Calculated properties

- hydroxylated anatase TiO2(001), with 4.7 terminal OH per nm², Ti atom (in C6H15O3Ti; bonded to 3 O, and to 2 O of the surface) of the adsorbed product of the step O-H* + Ti(OEt)4 → O-Ti(OEt)3* + EtOH, coverage 0.78 per nm²: PBEsol ΔSCF on r2SCAN+rVV10 geometries (remark: its lab check passed, but had no case like this; the real surface's full reconstruction is left out; the product may have lower forms; less sure for a transition metal in a compound) binding energy offset of the titanium 2p3/2 photoemission peak from the substrate's own peak -0.50 eV
- bare C54-TiSi2(001), surface Ti atom (bonded to 8 Si, and to Br and Ti of the adsorbate; level with the adsorbate-free surface's top heavy atom; one of 2 alike) beside intact adsorbed TiBr4, coverage 0.64 per nm²: r2SCAN ΔSCF on r2SCAN+rVV10 geometries (remark: its lab check passed, but had no case like this; the thin slab distorts; the surface is metastable, as it has a lower form; partly dissociated, with a bond stretched by over 18%) binding energy offset of the titanium 2p3/2 photoemission peak from the substrate's own peak 0.60 eV, initial-state contribution to the substrate-referenced titanium 2p3/2 binding-energy shift 0.90 eV, final-state (screening) contribution to the Ti 2p3/2 binding energy shift from the substrate line -0.30 eV
- bare (100) face of TiN, surface Ti atom (bonded to 5 N, and to Cl of the adsorbate; level with the adsorbate-free surface's top heavy atom; one of 3 alike) beside intact adsorbed InCl3, 0.86 nm⁻² coverage: PBEsol ΔSCF on r2SCAN+rVV10 geometries (remark: its lab check passed, but had no case like this; partly dissociated, with a bond stretched by over 18%) binding energy offset of the titanium 2p3/2 photoemission peak from the substrate's own peak 0.32 eV